DFT results

Crystal & System & Theory & Remark & Transition level above valence band of In0.5Ga0.5As (+2/+1) [eV] & Transition level below conduction band of In0.5Ga0.5As (+2/+1) [eV] & Transition level above valence band of amorphous Al2O3 (+2/+1) [eV] & Transition level below conduction band of amorphous Al2O3 (+2/+1) [eV] & Transition level above valence band of In0.5Ga0.5As (+1/0) [eV] & Transition level below conduction band of In0.5Ga0.5As (+1/0) [eV] \\
\hline
As-on-Ga substitution close to the Al2O3/In0.5Ga0.5As(110) heterointerface & distance 5.0 Å into In0.5Ga0.5As from interface 2, (110) lower face of In0.5Ga0.5As meeting Al2O3, site coordinated by 4 As & HSE06 hybrid DFT & one site in one model; this method missed its lab check & 0.11 & 0.41 & 3.43 & 2.01 & 0.41 & 0.11 \\